Calculated properties

With HSE06, we obtain for potassium calcium bromide (space group Cmcm) a calculated VBM–CBM gap of 5.71 eV.